With HSEsol, we obtain for orthorhombic Y2ScAsN4 (space group Pmm2) (pressurized to 2 GPa) (remark: doubtful: the step to a band edge, which was taken from another method's bands, may not hold here) a calculated band gap of 0.6 eV.
Calculations on tetragonal RuAl2 (space group I4/mmm) (pressurized to 8 GPa) with GGA-PBEsol yield a volume of 13 Å³/atom.
With GGA-PBEsol, we obtain for hexagonal InGaO3 (space group P63/mmc) (at 3 GPa) a static dielectric constant of 12.
With rigid-ion Morse (force field), we obtain for tetragonal zirconium titanate (ZrTiO4) (space group I-4m2) (+1% (001) biaxial strain) a volume of 13 Å³/atom.